Task: estimate the LDA result for polar orthorhombic (Pca21) Hf0.75Zr0.25O2 with Ba on 6.25% of the cation sites and compensating vacancies on 3.12% of the O sites (stress-free, one quasi-random Hf23Zr7Ba2O62 cell, single domain, axis 1 the long one and 3 along the polarization as counted from fluorite) (remark: not checked against measurements).
Answer: elastic stiffness C11 377 GPa, elastic stiffness C22 334 GPa, elastic stiffness C33 338 GPa, elastic stiffness C23 111 GPa, elastic stiffness C13 119 GPa and elastic stiffness C12 144 GPa

Q: What does HSE06 give for wurtzite GaN alloyed with Cr at 8.33% of the cation sites (zero external stress, random alloy modelled by one Ga44Cr4N48 SQS, no domain walls) (remark: not checked against measurements)?
A: The elastic stiffness C11 is 322 GPa, the elastic stiffness C12 is 153 GPa, the elastic stiffness C13 is 114 GPa, the elastic stiffness C33 is 365 GPa and the elastic stiffness C44 is 81 GPa.